DFT results

Formula	Space group	System	Functional	Remark	Result
InGaZnO$_4$	P2/m	O$_{\mathrm{i}}$-Al$_{\mathrm{Ga}}$ associate, cation-ordered cell, M = 0 μB at charge +2, M = 1 μB at charge +1	r2SCAN	the carrier changes its orbital on the way; one charge would lose its carrier to a band; one vibration describes it poorly; such barriers missed their lab check, and real ones can be far lower	classical capture barrier from the configuration-coordinate curves (hole capture at charge +1) 1.40 eV
α-cristobalite SiO2(101) with 4.9 single silanols per nm²	-	band of the O-H stretch of weakly hydrogen-bonded OH bonded to Si (the higher in wavenumber of 2 such; 2 modes per cell) at the reacting site before the step O-H* + Si(nPr)Cl3 → O-Si(nPr)Cl2* + HCl, 1.6 nm² cell	r²SCAN+rVV10	such values missed their lab check in r2SCAN+rVV10	harmonic wavenumber (intensity-weighted mean) 3773 cm-1; harmonic wavenumber with D in place of H 2747 cm-1
additional indium atom in the amorphous In$_2$O$_3$ matrix	-	charge state +3, averaged over cells	PBEsol on r²SCAN geometries	not checked against measurements; a learned potential made the glass; may be too low, as a lower state was found	barrier to migrate 10 Å from its lowest site 1.89 eV
bare InAs(110)	-	surface In atom (bonded to 3 As, and to O of the adsorbate; 0.2 Å below the adsorbate-free surface's top heavy atom) beside the adsorbed product of the step H2O → OH* + H* (H2O dissociates at a bond to H), coverage 0.64 per nm²	HSE06 ΔSCF on r²SCAN+rVV10 geometries	its lab check passed, but had no case like this; its calibration, in a metal, may not carry over; the product may have lower forms	core-level In 3d5/2 binding energy (from the vacuum level of the adsorbate-free surface, calibrated to one measured line) 448.72 eV
anatase TiO$_2$	-	Sn$_{\mathrm{Ti}}$, overall spin moment 1 μB when the defect charge is +1, 0 μB when it is 0	DD-r²SCAN	from an extrapolated curve; such barriers missed their lab check, and real ones can be far lower	Marcus capture barrier (electron capture at charge +1) 0.77 eV
amorphous GaZnO_x (Ga/Zn = 1/5)	-	O atom (bonded to 1 Ga and 2 Zn; 1.50 Å from the defect) at interstitial H (charge -1; as a hydroxyl; nearest metals Zn at 2.5 Å, Zn at 2.5 Å, Zn at 2.6 Å, Zn at 2.6 Å and Zn at 2.9 Å)	LAK on r²SCAN geometries	such values missed their lab check; a learned potential made the glass; it may ionize in a larger cell; metals trap two of the electrons, and in HSE06 such forms are almost never as stable as charge +1; includes a lasting rearrangement of the glass	quadrupole coupling C_Q of ¹⁷O 2.37 MHz
pre-reaction adduct of NiCl$_2$ and HN(CH$_3$)$_2$ on the gas-phase protolysis path yielding Ni(N(CH$_3$)$_2$)Cl + HCl	-	triplet spin state	ωB97X-D3(BJ)	-	H-Cl distance (bond that the reaction forms) 2.81 Å; H-Cl Mayer bond order (bond that the reaction forms) 0.03
t-Hf$_{0.5}$Zr$_{0.5}$O$_2$ (space group P42/nmc) co-doped with 12.5% La and 6.25% Ti on cation sites plus 3.12% compensating V_O per O site	-	0 GPa, Hf$_{13}$Zr$_{13}$La$_4$Ti$_2$O$_{62}$ quasirandom supercell, single configuration	LDA	not checked against measurements; the tetragonal cell is distorted, and is tetragonal only on average	mean optical permittivity 5.36
glassy SiO_x at x = 1.5 (Si$_{44}$O$_{66}$ structural model)	-	reaction Si-Si + HCl → Si-Cl + H-Si of one molecule with one Si-Si bond, on average for 3 bonds taken as representative	r²SCAN on r²SCAN+rVV10 geometries	the same calculation in r2SCAN+rVV10 missed its lab check on reaction energies; the glass is a bond-switching model; many such bonds gave no path	reaction energy (from the free gas and the empty glass, negative if favourable) 0.16 eV
hydroxylated monoclinic HfO2(-111), with 2.3 terminal OH and 2.3 bridging OH per nm²	-	C atom (bonded to 3 H and B, and to Hf of the surface) of intact adsorbed BMe3, coverage 0.76 per nm²	PBEsol ΔSCF on r²SCAN+rVV10 geometries	not checked against measurements	core-level C 1s binding-energy shift (relative to C bonded to 3 H and B in gaseous BMe3) -1.78 eV
orthorhombic (Pca2_1) Hf$_{0.5}$Zr$_{0.5}$O$_2$(001) ferroelectric capacitor with Ti-terminated TiN(111) electrodes at zero bias	-	8 cation planes thick, ordered alloy, rock-salt TiN strained to fit the film, abrupt single-domain model, polarization counted from cubic fluorite, polarized from bottom to top, with one added H atom in the top electrode, one per 79 Å², neutral cell	r²SCAN+rVV10	not checked against measurements; the film became distorted at an interface	distance from the added H to the nearest Ti (after relaxation) 1.74 Å; distance from the added H to the nearest N (after relaxation) 1.90 Å
amorphous InZnO_x (In/Zn = 1/1)	-	In atom (bonded to 6 O; 3.90 Å from the defect) at interstitial H (charge +1; as a hydroxyl; nearest metals Zn at 2.3 Å, Zn at 2.3 Å, Zn at 2.6 Å, In at 2.6 Å and In at 2.8 Å)	r2SCAN	such values missed their lab check, which had only other elements; a learned potential made the glass	quadrupole coupling C_Q of ¹¹⁵In -115 MHz; field-gradient asymmetry η 0.68